Calculated properties

Crystal  Space group  Case  Functional  Remark  Result
Cu2 Na1 Se4 V1  P-42m, #111  on the lattice of AgCu2VSe4  DFT (PBEsol)  -  lowest q = 0 optical phonon frequency ν_opt (minus sign if imaginary) 18.18 cm-1
O8 Ta2 Zn3  Cmce, #64  -  AK13  doubtful  hole eff. mass (directional harmonic avg.) 4.671 m_e